First-principles data

DFT-r2SCAN gives Ca2Ir in I4/mcm a reflectance (450 nm) of 40 %, a reflectance (550 nm) of 40 %, a reflectance (633 nm) of 44 % and a reflectance (650 nm) of 44 %.
DFT-r2SCAN gives HfPd2Au in P4/mmm a mean interband ε2 from 800 to 2500 nm of 13.
DFT-r2SCAN gives Ir in P63/mmc a unscreened plasma energy of free electrons of 8.86 eV, a least unscreened plasma energy over polarisations of 8.56 eV, a plasmonic quality −ε1/ε2 at 633 nm of 0.79, a sunlight absorbed by an opaque piece of 23 %, a daylight through a 10 nm film of 10 % and a width of hyperbolic range of 0.00 eV.
DFT-r2SCAN gives SrLaAg2 in P4/mmm a reflectance (450 nm) of 41 %, a reflectance (550 nm) of 48 %, a reflectance (633 nm) of 54 % and a reflectance (650 nm) of 54 %.